Formula, Space group, System, Functional, Closest Ar-Ta contact [Å], Distance from Ar to the nearest ideal Ta lattice site [Å], Site-to-site distance d for the Ar jump [Å]
cubic Ta, "Im3̄m, #229", "argon interstitial migration, Ar in 4-fold Ta coordination at the rate-determining saddle point for three-dimensional diffusion", r2SCAN, 2.33, 1.85, 1.65